First-principles data

When the (112̄0) surface plane of trigonal Ag₂CeAs₂ (P3̄m1) (t_film = 6.5 Å) is calculated with PET-OMat-S (machine-learned potential), the γ_surf is 0.79 J/m2. When the (010) surface plane of orthorhombic Li₂PdO₂ (Immm) (t_film = 3.8 Å) is calculated with MACE-MPA-0+D3(BJ) (machine-learned potential), the γ_surf is 1.11 J/m2. We ran DFT (r2SCAN) on the (112̄0) surface plane of trigonal MoSiC₂ (P3m1) (t_film = 6.2 Å) and found that its γ_surf is 1.99 J/m2. When the (11-20) surface of HgZnS2 (R3m) (7.9 Å film) is calculated with DFT (PBEsol), the γ_surf is 0.30 J/m2. We ran DFT (r2SCAN) on the (010) surface plane of brookite titanium(IV) oxide (Pbca) (t_film = 13.9 Å) (remark: doubtful: it includes the strain energy of another functional's geometry) and found that its γ_surf is 1.12 J/m2. In the lab, TiO2 (brookite, Pbca) shows a mean surface energy of 1 J/m² (calorimetry). When the (110) surface of LiAuCuIn (F-43m) (6.6 Å film) is calculated with PET-OMAD-S (machine-learned potential), the γ_surf is 0.86 J/m2. We ran PET-OMat-S (machine-learned potential) on the (001) surface plane of monoclinic TiIrSi₂ (P2₁/m) (t_film = 6.0 Å) and found that its γ_surf is 1.82 J/m2. We ran DFT (PBEsol) on the (100) surface plane of monoclinic Nb₄V₂C₃N₃ (C2/m) (t_film = 9.1 Å) and found that its γ_surf is 2.54 J/m2. When the (112̄0) surface plane of rhombohedral LaCuO₃ (R3̄c) (t_film = 8.2 Å) is calculated with DFT (LDA) (remark: doubtful: it includes the strain energy of another functional's geometry), the γ_surf is 1.31 J/m2. When the (112̄0) surface plane of rhombohedral Ga₃Al₂Sb₅ (R3m) (t_film = 8.7 Å) is calculated with DFT (PBEsol), the γ_surf is 0.57 J/m2. When the (010) surface of InGaAs2 (Cm) (8.4 Å film) is calculated with DFT (PBE), the γ_surf is 0.47 J/m2. When the (100) surface of β-GaAlO3 (C2/m) (11.8 Å film) is calculated with DFT (PBE), the γ_surf is 0.64 J/m2.